{"formula": "AuAs2Te", "sg": "P2/m", "xc": "DFT-r2SCAN", "Re(ε) at 633 nm": -25, "Im(ε) at 633 nm": 17}
{"formula": "hexagonal GaZnZr₄N₂", "sg": "P6̄m2", "xc": "DFT-r2SCAN", "Re(ε) at 633 nm": 0.44, "Im(ε) at 633 nm": 18}